DFT results

* Cu2O co-doped with 10^18.5 cm⁻³ Na and 10^18.5 cm⁻³ In and grown at 900 °C with an anion share of 1: VASP (PBEsol with hybrid band edges) acceptor ionisation energy 0.145 eV, log₁₀(compensating charge density/cm⁻³) 19.36